Formula	Symmetry	Functional	Computed E_gap [eV]	measured
Ge4NbWN8	No. 51	DFT (r2SCAN)	0.00	-
MgHgSn2P4	I-4	hybrid DFT (HSE06)	1.35	-
VNiO3	No. 2	r²SCANh	1.89	-
ZnTiMoO6	P21212	r²SCANh	3.49	-
Al4MgSiP6	No. 21	hybrid DFT (HSE06)	2.19	-
β-Ga2O3	No. 12	hybrid DFT (HSE06)	4.17	band gap = 4.8 eV (approximate)
ZrHI3	No. 46	hybrid DFT (HSE06)	2.74	-
CSe2	No. 122	HSE06 with spin-orbit coupling	1.29	-